DFT results

DFT (PBEsol) predicts that CdFeCr₄S₈ (F4̄3m) (remark: not the ground state) has a density of 4.197 g/cm³, a mean distance to the nearest neighbour of 2.348 Å, a lattice constant a of 10.00 Å and a mean distance from the Cd site to its 4 nearest neighbours of 2.442 Å.